First-principles data

Q: What does binary-encounter-Bethe (BEB) theory on Hartree-Fock orbitals with an ωB97M-V threshold give for gaseous AlMe3(NMe3) (name: trimethyl(trimethylamine)aluminium) (remark: not checked against measurements)?
A: The total electron-impact ionization cross section at 10 eV is 0.449 Å², the total electron-impact ionization cross section at 12 eV is 1.27 Å², the total electron-impact ionization cross section at 15 eV is 3.23 Å², the total electron-impact ionization cross section at 20 eV is 8.30 Å², the total electron-impact ionization cross section at 30 eV is 15.7 Å² and the total electron-impact ionization cross section at 50 eV is 21.7 Å².

Q: What does rev-vdW-DF2 give for CH3CH2C(O)CHCCHC adsorbed on Ru(0001)?
A: The shortest bond from adsorbate C to surface Ru is 1.99 Å, the shortest bond from adsorbate O to surface Ru is 2.04 Å, the longest C-C bond length within the adsorbate is 1.52 Å and the C-O bond length within the adsorbate is 1.31 Å.

Task: estimate the HSE06-D3(BJ)//r²SCAN+rVV10 result for the reaction O-H* + Ru(cymene)(chd) → O-Ru(chd)(cymene·H)* (Ru(cymene)(chd) = (1,3-cyclohexadiene)(p-cymene)ruthenium) on amorphous Al2O3 with 7.2 OH/nm² (1.11 nm² cell) (remark: r2SCAN+rVV10 missed its lab check on barriers; a lower path may exist; an approximate top, which may be no true saddle; crowded by its periodic images; includes a surface proton's move; one patch of a glass that a learned potential made; the slab has a lower form).
Answer: activation barrier (from the adsorbed state) 2.31 eV

Task: estimate the r²SCAN-D4//ωB97X-D3(BJ) result for the gas-phase oxidative addition Pt(CH3)2(cod) + HI → PtH(CH3)2(cod)I (cod: 1,5-cyclooctadiene) (remark: the same calculation in ωB97M-V missed its lab check on activation energies).
Answer: activation enthalpy at 298 K (from separated reactants, singlet path) 31.0 kJ/mol

Q: What does transition-state theory on optB88-vdW//r²SCAN+rVV10 give for MoCl5 adsorbed on a full inhibitor layer of aniline (bound by aniline → C6H6N* + ½ H2; 2.0 per nm²) on bare W(110) (1.48 nm² cell) (remark: not checked against measurements; with estimated vibrations)?
A: The Arrhenius activation energy of molecular desorption (400 °C) is 3.45 eV, the log10 of the rate constant of molecular desorption in s⁻¹ (250 °C) is -14.6, the log10 of the rate constant of molecular desorption in s⁻¹ (400 °C) is -7.2 and the log10 of the rate constant of molecular desorption in s⁻¹ (550 °C) is -2.5.

Task: estimate the r²SCAN result for a Ga atom (neighbours O at 1.82, 1.83, 1.84 and 1.90 Å; nearest metal Ga at 3.05 Å; 4.78 Å from the defect) at an O vacancy holding one H (charge 0; as H on metal; the missing O was bonded to 3 Ga; nearest metals Ga at 1.6 Å, Ga at 1.9 Å, Ga at 2.1 Å, Ga at 3.6 Å and Ga at 3.6 Å) in amorphous gallium zinc oxide with an atomic Ga:Zn ratio of 2:1 (remark: not checked against measurements; a learned potential made the glass; this method's Ga and In couplings were 30 to 70% too small in two measured radicals; the isotropic part lacks core polarization; this form is never the stable one in HSE06).
Answer: isotropic ⁶⁹Ga hyperfine coupling 71.1 MHz, principal ⁶⁹Ga hyperfine value (smallest in size) 69.1 MHz, principal ⁶⁹Ga hyperfine value (middle in size) 69.3 MHz and principal ⁶⁹Ga hyperfine value (largest in size) 75.0 MHz

Task: estimate the PBE0-D3(BJ)//ωB97X-D3(BJ) result for the gas-phase dissociative ionization e⁻ + Rh(EtCp)2 → Rh(EtCp)⁺ + EtCp + 2 e⁻ (remark: not checked against measurements).
Answer: thermochemical threshold energy at 0 K 10.02 eV

Task: estimate the GGA-PBEsol result for the band of the scissor of NH2 bonded to two Si (one mode per cell) at the reacting site after the step N-MoF5* + NH3 → N-MoF4(NH2)* + HF (earlier: MoF6 binds at N-H and loses F as HF; one surface proton had also moved) on β-Si3N4(0001) with 6.0 NH2/nm² and 6.0 NH/nm² (1.5 nm² cell) (remark: not checked against measurements; the product may have lower forms).
Answer: infrared intensity (per cell, field normal to the surface) 10 km/mol

Task: estimate the ωB97X-D3(BJ) result for gaseous PbMe4 (name: tetramethyllead).
Answer: Pb-C distance (center to ligand) 2.208 Å, smallest C-Pb-C angle 109 degrees and largest C-Pb-C angle 110 degrees

Task: estimate the DLPNO-CCSD(T)/CBS//B3LYP-D4 plus ωB97M-V/SMD solvation result for the aqueous cleavage of the Si-N bond of SiH3-NHSiH3 (a cluster model of hydrogen-rich nitride or polysilazane) by F⁻ (3 further explicit waters, etchant at 1 mol/L, associative path) (remark: this method missed its lab check; the change with temperature is unreliable; rough, as its top isn't a saddle; ωB97M-V's Si-N barriers are far below those from measured etch rates).
Answer: log10 of the Eyring rate per bond in s⁻¹ (80 °C, 1 mol/L of etchant) 0.1

Q: What does transition-state theory on rev-vdW-DF2 on r²SCAN+rVV10 geometries give for an individual HCl molecule on an unsupported, one-atom-thick h-BN membrane perforated by removing one six-atom ring, with each of the 6 rim atoms bonded to one hydrogen atom (remark: not checked against measurements; rough, by a factor of ten or more; no tunnelling)?
A: The log10 of the rate of crossing the barrier through the sheet in s⁻¹ (per opening, from the gas at 1 bar, 25 °C) is -25.0 and the log10 of the rate of crossing the barrier through the sheet in s⁻¹ (per opening, from the gas at 1 bar, 400 °C) is -8.3.

Task: estimate the optB88-vdW//r²SCAN+rVV10 result for the reaction Ru(dmbd)(CO)3 → Ru(dmbd)(CO)2* + CO (Ru(dmbd)(CO)3 = tricarbonyl(2,3-dimethylbutadiene)ruthenium) at a full inhibitor layer of butylphosphonic acid (bound by BuPO3H2 + OH* → PC4H10O3* + H2O; 3.4 per nm²), less one molecule per cell, on amorphous SiO2 with 4.1 OH/nm² (1.45 nm² cell) (remark: not checked against measurements; from a constrained structure, not a true saddle; one patch of a glass that a learned potential made; the constraint may raise the top; the slab has a lower form; the true top may be higher).
Answer: transition-state energy (relative to the separated reactants) 1.79 eV and activation barrier (from the adsorbed state) 2.95 eV

Task: estimate the CCSD(T)//ωB97X-D3(BJ) result for gaseous BaMe2 (name: dimethylbarium) (remark: not checked against measurements).
Answer: vertical ionization energy 6.94 eV, adiabatic ionization energy 6.27 eV, vertical electron affinity 0.54 eV, adiabatic electron affinity 0.61 eV and anion vertical detachment energy 0.61 eV

Q: What does r²SCAN give for erbium replacing silicon (ErSi) in zinc-blende Ge0.5Si0.5 (ordered model, charge -1, Er relaxed off the site)?
A: The displacement of Er from the lattice site is 0.76 Å.

Task: estimate the r²SCAN result for interstitial F in amorphous InGaZnO4 (at a site where it rests at charge -1 as a fluoride ion, with F bonded to Ga at 1.88 Å, In at 2.49 Å, In at 2.56 Å, Fermi level at the conduction band minimum, against ½F2) (remark: a learned potential made the glass; not checked against measurements; one site in one model).
Answer: formation energy (charge -1) -2.89 eV

Task: estimate the r²SCAN with HSE06 band edges result for W on Zn's site in zinc-blende ZnSe (space group F-43m) (remark: such peaks were too low in GaN).
Answer: emission peak if radiative (hole capture at charge +1) 0.83 eV